DFT results

Compound & Case & Theory & Remark & Result \\
\hline
P21/c monoclinic phase of ZrO$_2$ with Gd dopants at 6.25% of cation sites and charge-neutralizing O vacancies at 1.56% of sites & ε$_{xx}$ = ε$_{yy}$ = +3% referred to the polar phase's (001) plane, this phase's own lowest-energy orientation, one SQS realization, Zr$_{30}$Gd$_2$O$_{63}$ & r2SCAN+rVV10 & not checked against measurements & film energy relative to the polar orthorhombic phase (Pca2_1) film -86.2 meV per formula unit \\
amorphous-phase InGaZnO$_4$ & Zn atom (bonded to 4 O and 1 H; to 5 O without the defect; 1.75 Å from the defect) at an O vacancy holding one H (charge -1; as H on metal; the missing O was bonded to 1 In, 1 Ga and 1 Zn; nearest metals In at 1.5 Å, Ga at 1.6 Å, Ga at 2.6 Å, Ga at 3.5 Å and Ga at 3.6 Å) & r2SCAN & not checked against measurements; a learned potential made the glass; the structure isn't a minimum in HSE06; metals trap two of the electrons, and in HSE06 such forms are almost never as stable as charge +1; without the cell's charged background, about 0.2 eV higher per unit of positive charge; with the core hole its sign may differ & initial-state ΔBE(Zn 1s) vs. the Zn mean in the defect-free film 0.39 eV; initial-state Zn 1s core-level binding energy shift relative to the same atom in the defect-free structure 0.27 eV \\